{"compound": "polar orthorhombic (Pca21) Hf0.25Zr0.75O2 with Ce on 3.12% of the cation sites", "system": "stress-free, one quasi-random Zr24Hf7CeO64 cell, uniform polarization reversal through the tetragonal structure", "method": "PBEsol", "remark": "not checked against measurements", "polarisation switching barrier [meV per formula unit]": 42.7, "ΔE(reversed − initial), same dopant site occupancy [meV per formula unit]": -0.2, "spontaneous polarisation along c, taken as half the switched charge [μC/cm²]": 53.2}
{"compound": "interstitial F at the (101) twin boundary in MnP-type NiSi", "system": "0.99 solute atoms per nm²", "method": "r2SCAN + Landauer transport", "remark": "this method missed its lab check on pure metals' clean boundaries; a lower structure may exist; may not be converged", "added area-specific resistance vs. the undoped boundary [fΩ m²]": 0.24, "resistance–area product (RA) [fΩ m²]": 1.91, "mean probability of electron backscattering at the interface [%]": 54.4, "specific Landauer conductance (per unit area) [×10¹⁵ S/m²]": 0.2842}
{"compound": "three-step thermal RhAl ALD on the Al/Rh-terminated (110) face of RhAl with [RhCl(PF3)2]2, AlCl3 and H2 pulsed in that order", "system": "doses: 10 Pa for 2 s then 100 Pa for 10 s then 100 Pa for 10 s, with 5 s purges", "method": "a mean-field microkinetic model on r2SCAN+rVV10//rev-vdW-DF2 (worse than guessing on published processes)", "remark": "this model missed its lab check; growth from the precursor alone may be false; no growth of RhAl; that may be false, as this functional puts deposition too far uphill; not yet steady", "net Al atom uptake per ALD cycle at 100 °C [atoms/nm²]": 0.00, "net Rh atom uptake per ALD cycle at 100 °C [atoms/nm²]": 0.012}
{"compound": "Sn at the Σ5 (310)[001] symmetric tilt boundary in body-centred cubic Mo", "system": "substitutional at Mo site, 3.19 solute atoms/nm²", "method": "PBEsol + Landauer transport", "remark": "the same calculation in r2SCAN missed its lab check on pure metals' clean boundaries; may not be converged", "added area-specific resistance vs. the undoped boundary [fΩ m²]": 0.382, "resistance–area product (RA) [fΩ m²]": 1.02, "mean probability of electron backscattering at the interface [%]": 56.4, "specific Landauer conductance (per unit area) [×10¹⁵ S/m²]": 0.5528}